PBE0-D3(BJ) on r²SCAN+rVV10 geometries predicts that the reaction Si-CH3 + H2S → Si-SH + CH4 of one molecule with one Si-CH3 bond in methyl-terminated OSG (SiCOH) with Me/Si ≈ 0.67 (Si27C18O45H54 cell) (single site chosen for a low-energy transition state: bond length 1.83 Å, Si under attack with 3 O and 1 C neighbors, departing C with 3 H and 1 Si neighbors and angles to the bond of 111°, 111° and 111°) (remark: the same calculation in r2SCAN+rVV10 missed its lab check on reaction energies; the glass is a bond-switching model) has a reaction energy (from the free gas and the empty glass, with the by-product removed to the gas, negative if favourable) of -0.64 eV. HSE06-D3(BJ)//r²SCAN+rVV10 with a ωB97M-V cluster correction gives the etch step (*Si)2GeH2 + H(g) → (*Si)GeH3 + *Si• (H• breaking the Ge-Si back bond, from the Ge side; once the site has reacted with 1 H2) on Si0.5Ge0.5(100)-(2×1), with one H on each dimer atom (initial bond lengths at one Ge site: Ge–H 1.53 and 1.54 Å, Ge–Si 2.39 and 2.40 Å, cell area 1.22 nm²) (remark: not checked against measurements; one random arrangement of the alloy) a reaction energy (from the separated reactants to the product) of -0.92 eV. rev-vdW-DF2//r²SCAN+rVV10 predicts that the reaction MoO2Cl2 → MoOCl2* + O* on Ru(0001)-(2×2)-O (0.25 ML, hcp sites) (cell footprint 1.01 nm²) (remark: not checked against measurements) has a reaction energy (from the separated reactants to the adsorbed products) of -1.58 eV. r²SCAN+rVV10 gives the reaction N-H* + N-Hf(NMe2)3* → (N)2Hf(NMe2)2* + HNMe2 (later ligand exchange; following N-H* + Hf(NMe2)4 → N-Hf(NMe2)3* + HNMe2; the grafted Hf is bonded to one NH and one NH2 of the surface) on β-Si3N4(0001) with 6.0 NH2 and 6.0 NH per nm² (1.50 nm² cell) (remark: not checked against measurements) a reaction energy (to the separated products) of 0.77 eV, a reaction energy (to the separated products, at the best site found) of 0.40 eV, a reaction energy (to the adsorbed products, before desorption) of -0.01 eV and a desorption energy of the gaseous product of 0.79 eV. r²SCAN+rVV10 gives the etch step (*Si)2(*SiH)SiH + F2(g) → (*Si)2(*SiH)SiF + HF(g) (F2 replacing H) on H-terminated Si(100)-(2×1), one H per dimer atom (simulation cell with a 1.18 nm² cross-section parallel to the surface) (remark: not checked against measurements) a reaction energy (from the separated reactants to the separated products) of -6.65 eV, a reaction energy (from the separated reactants to the adsorbed products, before desorption) of -7.04 eV and a desorption energy of the gaseous product of 0.39 eV. r²SCAN+rVV10 predicts that the reaction Si-Si + NH3 → Si-NH2 + H-Si of one molecule with one Si-Si bond in amorphous Si40C44H60 (SiC:H, [H] = 42 at.%) (one site selected for a low-lying transition state, d(Si–Si) = 2.47 Å, attacked Si with 3 C and 1 Si neighbors, leaving Si with 3 C and 1 Si, ∠ at the latter = 101°, 110° and 119° from this bond) (remark: this method missed its lab check on reaction energies; the glass is a bond-switching model) has a reaction energy (from the free gas and the empty glass, negative if favourable) of 0.12 eV. RPBE//r²SCAN+rVV10 gives the reaction 2 Bi (top layer) → Bi2(g) + a dimer vacancy (desorption of a group V dimer) at the two atoms of one dimer (bare Bi and bare Bi) on clean Si(001)-2×1, strained by +3.0% in its plane, with its top layer of Bi (2.51 nm² cell) (remark: not checked against measurements; for the first to leave a perfect terrace; its electronic state is in doubt) a reaction energy (to the separated products) of 3.07 eV. rev-vdW-DF2 predicts that *SiH3F → *SiH2F + *H on Mo5Si3(110) (Si-terminated) (remark: not checked against measurements) has a reaction energy (each species adsorbed separately) of -0.70 eV. r²SCAN+rVV10 predicts that the reaction MoOCl4 → MoOCl4* (with its Mo=O added across a bond of the surface's Si, which opens) on α-cristobalite SiO2(101) (Si-H coverage 4.9 nm⁻²) (cell footprint 1.63 nm²) (remark: not checked against measurements) has a reaction energy (from the separated reactants to the adsorbed products) of 0.47 eV. r²SCAN+rVV10//rev-vdW-DF2 gives the surface reaction Al(CH2CHCH2)(CH3)2_ads → Al(CH2CHCH2)(CH3)_ads + CH3_ads at the Al/Co-terminated (110) surface of CoAl (remark: this method puts whole depositions too far uphill; a bond is so stretched that an adsorbate may be little more than its pieces; the slab's lower magnetic state isn't used) a reaction energy (each species adsorbed separately) of -0.71 eV. RPBE//rev-vdW-DF2 gives the reaction HCOOH* → COOH* + H* on Mo(110) precovered with 1.7 PhEt per nm² (1.75 nm² cell, PhEt: ethylbenzene) (remark: not checked against measurements; the search may have missed a lower arrangement of the layer) a reaction energy (each species adsorbed separately) of -0.67 eV. optB88-vdW//r²SCAN+rVV10 gives the reaction iPrOH → OiPr* + H* (by O-H scission; iPrOH = isopropanol) on a-HfO2 slab with 6.7 surface OH per nm² (cell footprint 1.19 nm²) (remark: not checked against measurements; one patch of a glass that a learned potential made) a reaction energy (from the separated reactants to the adsorbed products) of -1.08 eV. rev-vdW-DF2 gives the reaction AlH(dmap)* → AlH* + dmap* on Al-terminated θ-CuAl2(001) (dmap: 1-dimethylamino-2-propoxide) (remark: this method puts whole depositions too far uphill) a reaction energy (each species adsorbed separately) of 0.13 eV. r²SCAN+rVV10 gives the reaction Cl* + H* → HCl(g) (recombinative desorption) at the two atoms of one dimer (Ge-Cl and Ge-H) on otherwise clean 2×1 surface of fully strained Ge0.875Sn0.125(001) on Ge, in-plane strain −1.9% (cell cross-section 2.56 nm² parallel to the surface) (remark: not checked against measurements; one random arrangement of the alloy) a reaction energy (to the separated products) of 1.89 eV, a reaction energy (to the adsorbed products, before desorption) of 1.60 eV and a desorption energy of the gaseous product of 0.30 eV. RPBE//r²SCAN+rVV10 predicts that the reaction H2 → H* + H* on adsorbate-free (010) face of NiSi (Miller indices referred to the Pnma cell with b shortest) (cell footprint 1.13 nm²) (remark: not checked against measurements; the slab has a lower form) has a reaction energy (from the separated reactants to the adsorbed products) of 0.26 eV. RPBE//rev-vdW-DF2 predicts that the reaction of adsorbed WBr5 with adsorbed SiH3 to form adsorbed WBr4 and SiH3Br on W(110) (remark: this method puts whole depositions too far uphill) has a reaction energy (each species adsorbed separately) of -0.23 eV.